Computed values

- Li10AuN3 [P-6m2, hexagonal]: r2SCAN+rVV10 theoretical density 2.92 g/cm^3, E_hull (compound itself excluded from the hull) 17 meV/atom, cohesive energy of the solid 2.91 eV per atom
- SrMgCd2 [Cmcm, orthorhombic]: PBE theoretical density 4.96 g/cm^3, E_hull (compound itself excluded from the hull) 41 meV/atom, cohesive energy of the solid 1.37 eV per atom, total density of states (TDOS) at E_F 0.57 per eV per atom
- Na8PdBi7Sb2 [Cmmm]: r2SCAN+rVV10 theoretical density 6.94 g/cm^3, E_hull (compound itself excluded from the hull) 42 meV/atom, cohesive energy of the solid 2.41 eV per atom, total density of states (TDOS) at E_F 0.34 per eV per atom
- AlB2-type TbB2: r2SCAN theoretical density 8.13 g/cm^3, E_hull (compound itself excluded from the hull) 19 meV/atom, total density of states (TDOS) at E_F 0.30 per eV per atom [experimental value: density 8.34 g/cm³ (hexagonal, theoretical density)]
- LaIr2B2 [Fddd, orthorhombic]: r2SCAN+rVV10 theoretical density 11.90 g/cm^3, E_hull (compound itself excluded from the hull) -54 meV/atom, cohesive energy of the solid 7.23 eV per atom, total density of states (TDOS) at E_F 0.41 per eV per atom
- B1 BaO: r2SCAN+rVV10 theoretical density 6.06 g/cm^3, E_hull (compound itself excluded from the hull) -513 meV/atom, cohesive energy of the solid 5.37 eV per atom [experimental value: density 5.992 g/cm³ (rock salt, 298 K, X-ray density), cohesive energy 983 kJ/mol (298 K, standard enthalpy of atomisation)]
- CsPS4 [C2/m, monoclinic]: r2SCAN+rVV10 theoretical density 2.82 g/cm^3, E_hull (compound itself excluded from the hull) 29 meV/atom, cohesive energy of the solid 3.45 eV per atom
- NdOBr [P4/nmm]: r2SCAN+rVV10 theoretical density 6.52 g/cm^3, E_hull (compound itself excluded from the hull) -156 meV/atom